Simulation summary

Task: estimate the HISS result for a regular Si atom (as a self-trapping site) near the interface of SiO2 on the polar faces of 4H-SiC (model 3) (2.6 Å inside the a-SiO2 layer, measured from interface 1 with the Si-face (0001) of 4H-SiC, site bonded to 4 O atoms) (remark: one site in one model; one charge is only metastable; the same calculation in HSE06 missed its lab check).
Answer: E(0/-1) − E_V in terms of the 4H-SiC valence band edge 5.35 eV